First-principles data

compound	space group	case	functional	remark	one-third of the trace of the high-frequency dielectric tensor	long-wavelength index of refraction (isotropic average)
Y₂ScInN₄	Pmmm, no. 47	-	PBE	doubtful	10.89	3.300
In2GaAlP4	R3m	at 3 GPa	PBEsol	doubtful	10.15	3.186